{"formula": "bare Cu(111) substrate", "case": "ordered monolayer of the phosphonic acid C10H6F17O3P (R-PO(OH)2 → RPO3* + H2, R = 1H,1H,2H,2H-perfluorodecyl)", "xc": "BEEF-vdW on rev-vdW-DF2 geometries", "remark": "this kind of calculation missed its lab check", "grafting density giving the lowest per-molecule energy (of 2.6, 3.04 and 3.64) [molecules/nm²]": 3.64}
{"formula": "bare Mo(110) substrate", "case": "ordered monolayer of the phosphonic acid C11H25O4P (R-PO(OH)2 → RPO3H* + ½ H2, R = 11-hydroxyundecyl)", "xc": "BEEF-vdW on rev-vdW-DF2 geometries", "remark": "this kind of calculation missed its lab check", "grafting density giving the lowest per-molecule energy (of 3.58, 4.09 and 4.77) [molecules/nm²]": 4.77}
{"formula": "bare Co(0001) substrate", "case": "ordered monolayer of the sulfonic acid C4H10O3S (R-SO3H → RSO3* + ½ H2, R = butyl)", "xc": "BEEF-vdW on rev-vdW-DF2 geometries", "remark": "this kind of calculation missed its lab check", "grafting density giving the lowest per-molecule energy (of 3.17, 3.81 and 4.76) [molecules/nm²]": 4.76}
{"formula": "WO₃(001) (monoclinic, clean surface)", "case": "ordered monolayer of the alcohol C12H26O (R-OH → RO* + H*, R = dodecyl, H* on a surface anion)", "xc": "optB88-vdW on rev-vdW-DF2 geometries", "remark": "this kind of calculation missed its lab check; at one density or more, protons moved, so the layer isn't quite the equation's product", "preferred areal density based on per-molecule energy (1.84 versus 3.69) [molecules/nm²]": 3.69}
{"formula": "HfO₂(001) (monoclinic, clean surface)", "case": "ordered monolayer of the carboxylic acid C9H18O2 (R-COOH → RCOO* + H*, R = octyl, H* on a surface anion)", "xc": "optB88-vdW on rev-vdW-DF2 geometries", "remark": "this kind of calculation missed its lab check; at one density or more, includes a rearrangement of the surface", "preferred areal density based on per-molecule energy (2.53 versus 3.79) [molecules/nm²]": 2.53}
{"formula": "bare Au(111)", "case": "ordered monolayer of the phosphonic acid C12H27O3P (R-PO(OH)2 → RPO3H* + ½ H2, R = dodecyl)", "xc": "rev-vdW-DF2", "remark": "this kind of calculation missed its lab check; without the herringbone reconstruction", "grafting density giving the lowest per-molecule energy (of 3.43, 3.92 and 4.58) [molecules/nm²]": 4.58}
{"formula": "bare anatase TiO2(101)", "case": "ordered monolayer of the phosphonic acid C2H7O3P (R-PO(OH)2 → RPO3H* + H*, R = ethyl, H* on a surface anion)", "xc": "BEEF-vdW on rev-vdW-DF2 geometries", "remark": "this kind of calculation missed its lab check; at one density or more, protons moved, so the layer isn't quite the equation's product", "grafting density giving the lowest per-molecule energy (of 2.58, 3.45 and 5.17) [molecules/nm²]": 3.45}
{"formula": "bare W(110)", "case": "ordered monolayer of the phosphonic acid C12H11O3P (R-PO(OH)2 → RPO3H* + ½ H2, R = biphenyl-4-yl)", "xc": "BEEF-vdW on rev-vdW-DF2 geometries", "remark": "this kind of calculation missed its lab check", "grafting density giving the lowest per-molecule energy (of 3.54, 4.04 and 4.72) [molecules/nm²]": 3.54}
{"formula": "clean (0001) facet of α-phase Al₂O₃", "case": "ordered monolayer of the amine C18H39N (R-NH2 → RNH2*, R = octadecyl)", "xc": "r2SCAN+rVV10 on rev-vdW-DF2 geometries", "remark": "this kind of calculation missed its lab check", "grafting density giving the lowest per-molecule energy (of 2.56, 3.41 and 5.11) [molecules/nm²]": 2.56}
{"formula": "bare Ag(111) substrate", "case": "ordered monolayer of the thiol C11H24S (R-SH → RS* + ½ H2, R = undecyl)", "xc": "rev-vdW-DF2", "remark": "this kind of calculation missed its lab check; without the metal adatoms that real thiolates bind", "grafting density giving the lowest per-molecule energy (of 3.97, 4.63 and 5.56) [molecules/nm²]": 4.63}
{"formula": "bare Ru(0001) substrate", "case": "ordered monolayer of the phosphonic acid C8H19O3P (R-PO(OH)2 → RPO3H* + ½ H2, R = octyl)", "xc": "optB88-vdW on rev-vdW-DF2 geometries", "remark": "this kind of calculation missed its lab check", "grafting density giving the lowest per-molecule energy (of 3.17, 3.97 and 4.54) [molecules/nm²]": 4.54}
{"formula": "uncoated TiN(100) substrate", "case": "ordered monolayer of the phosphonic acid C8H19O3P (R-PO(OH)2 → RPO3* + H2, R = octyl)", "xc": "optB88-vdW on rev-vdW-DF2 geometries", "remark": "this kind of calculation missed its lab check", "grafting density giving the lowest per-molecule energy (of 3.2, 3.74 and 4.48) [molecules/nm²]": 3.20}
{"formula": "uncoated Cu₂O(111) substrate", "case": "ordered monolayer of the sulfonic acid C12H26O3S (R-SO3H → RSO3* + H*, R = dodecyl, H* on a surface anion)", "xc": "r2SCAN+rVV10 on rev-vdW-DF2 geometries", "remark": "this kind of calculation missed its lab check; a non-stoichiometric surface may be more stable; at one density or more, not every molecule is bonded to the surface; at one density or more, protons moved, so the layer isn't quite the equation's product; at one density or more, includes a rearrangement of the surface", "preferred areal density based on per-molecule energy (3.23 versus 4.84) [molecules/nm²]": 3.23}